Calculated properties

Task: estimate the r2SCAN+rVV10 result for orthorhombic HfGeTe3 in #62.
Answer: electrons per atom (filled shells, Hf 5d) 2.8, electrons per atom (filled shells, Ge 4s) 1.9, band centre from the valence band top (filled shells, Ge 4s) -7.44 eV, electrons per atom (filled shells, Ge 4p) 2.1, electrons per atom (filled shells, Te 5s) 1.8 and band centre from the valence band top (filled shells, Te 5s) -11.25 eV

Q: What does DFT-r2SCAN give for monoclinic La2SiBC in #11?
A: The electrons per atom (filled shells, La 5d) is 2.0, the band centre from the Fermi level (filled shells, La 5d) is -2.51 eV, the electrons per atom (filled shells, La 4f) is 0.2, the band centre from the Fermi level (filled shells, La 4f) is -1.87 eV, the electrons per atom (filled shells, Si 3p) is 2.8 and the band centre from the Fermi level (filled shells, Si 3p) is -2.34 eV.

Task: estimate the DFT-r2SCAN result for tetragonal Ir2ZrAl in #139.
Answer: width of hyperbolic range 1.60 eV and mean interband ε2 from 800 to 2500 nm 6.5

Task: estimate the DFT-r2SCAN result for tetragonal MgRu2B2 in #127.
Answer: interband ε2 (0.5 eV) 12, interband ε2 (0.75 eV) 20, interband ε2 (1 eV) 58, interband ε2 (1.25 eV) 31, interband ε2 (1.5 eV) 24 and interband ε2 (2 eV) 19

Q: What does r2SCAN+rVV10 give for Ba6Te5 in C2/m?
A: The electrons per atom (filled shells, Ba 5p) is 6.0, the band centre from the Fermi level (filled shells, Ba 5p) is -14.86 eV, the electrons per atom (filled shells, Te 5s) is 1.9, the band centre from the Fermi level (filled shells, Te 5s) is -11.63 eV, the electrons per atom (filled shells, Te 5p) is 5.4 and the band centre from the Fermi level (filled shells, Te 5p) is -3.34 eV.

Task: estimate the DFT-r2SCAN result for rhombohedral La2TeF4 in #166.
Answer: elastic constant (C11) 168 GPa, elastic constant (C12) 80.0 GPa, elastic constant (C13) 42.3 GPa, elastic constant (C33) 159 GPa, elastic constant (C44) 34.5 GPa and elastic constant (C14) 9.9 GPa

Task: estimate the DFT-r2SCAN result for La2Rh4Ge3Si in P-4m2.
Answer: electrons per atom (filled shells, Ge 4s) 1.4, band centre from the Fermi level (filled shells, Ge 4s) -9.18 eV, electrons per atom (filled shells, Ge 4p) 2.7, band centre from the Fermi level (filled shells, Ge 4p) -3.44 eV, electrons per atom (filled shells, Si 3p) 2.7 and band centre from the Fermi level (filled shells, Si 3p) -3.37 eV

Task: estimate the r2SCAN+rVV10 result for triclinic C7H10Al3FNO12P3 in #2.
Answer: elastic constant (C45) 3.2 GPa, elastic constant (C46) 1.7 GPa and elastic constant (C56) -0.4 GPa